First-principles data

PBEsol ΔSCF on r2SCAN+rVV10 geometries run on clean Mo(110), Cl atom (bonded to Ta) of intact adsorbed TaCl5, coverage 0.89 per nm² (remark: not checked against measurements; at best metastable, as a reacted form is lower; a charge-transfer final state, so the main line may lie higher) finished: Cl 2p3/2 BE shift (adsorbate-free surface's work function added, ref. Ta-bound Cl in TaCl₅ gas, 2.27 Å from its non-H neighbor) = -3.93 eV
RPBE ΔSCF on r2SCAN+rVV10 geometries run on clean W(110), Si atom (in C3H9Si; bonded to 3 C, and to 3 W of the surface) of the adsorbed product of the step SiMe3(NMe2) → SiMe3* + NMe2*, coverage 0.88 per nm² (remark: not checked against measurements; the product may have lower forms) finished: core-level Si 2p3/2 binding-energy shift (relative to Si bonded to N and 3 C in gaseous SiMe3(NMe2), after adding the adsorbate-free surface's work function) = -1.16 eV
r2SCAN+rVV10 run on a free-standing (100) film of 8 cation layers cut from tetragonal (P42/nmc) HfO2, indexed on a 3.6 × 3.6 × 5.2 Å cell, 1×2 cell, bare (remark: not checked against measurements; it may have no barrier to the lower form; only metastable) finished: effective coordination number in cation layer 1, counted from the surface with the higher vacuum level = 5.7, effective coordination number in cation layer 2, counted from the surface with the higher vacuum level = 6.3, effective coordination number in cation layer 3, counted from the surface with the higher vacuum level = 7.1, effective coordination number in cation layer 4, counted from the surface with the higher vacuum level = 6.7, effective coordination number in cation layer 5, counted from the surface with the higher vacuum level = 6.9, effective coordination number in cation layer 6, counted from the surface with the higher vacuum level = 6.5
transition-state theory on optB88-vdW//r2SCAN+rVV10 run on a-SiO₂ with a surface OH coverage of 4.1 per nm², reaction O-H* + RuCp2 → O-Ru(C5H5)* + CpH (RuCp2 = bis(cyclopentadienyl)ruthenium) at a full inhibitor layer of (dimethylamino)trimethylsilane (bound by SiMe3(NMe2) + H* → SiC3H9* + C2H7N; 2.8 per nm²), less one molecule per cell,, 1.45 nm² cell, gas at 10 Pa (remark: not checked against measurements; one patch of a glass that a learned potential made; the slab has a lower form; with estimated vibrations) finished: Arrhenius parameter E_a for the rate constant from the adsorbed state at 250 °C = 2.10 eV, log10 of the rate constant from the adsorbed state in s⁻¹ at 250 °C = -8.7, log10 of the back-reaction rate constant in s⁻¹ at 250 °C = 3.0, −k_B d ln k_des/d(1/T) of the gaseous product at 250 °C = 1.49 eV, base-10 logarithm of the product desorption rate constant in s⁻¹ at 250 °C = 3.6, log10 of the reaction probability at 250 °C = -17.5